crystal, symmetry, method, ⟨d⟩ from the Mo site to its 12 NNs [angstrom]
Al₄MoTi₃, C2/m, r2SCAN, 2.807
MoNi₂Pt₂, C2/m, r2SCAN, 2.655
CuMoNbRu, P2/m, r2SCAN, 2.747